DFT results

[r²SCAN] GaP:Mg (F-43m, [Mg] = 1.5×10²¹ cm⁻³, 6.25% of the Ga sublattice), neutral dopants in a periodic supercell, lattice constants fixed at the undoped r2SCAN values, -43m site symmetry (remark: not checked against measurements): mean radius R_1 of the first coordination shell of Mg = 2.461 Å, Mg off-centering distance = 0.00 Å, mean radius R_1 of the replaced atom's first coordination shell in the dopant-free host = 2.361 Å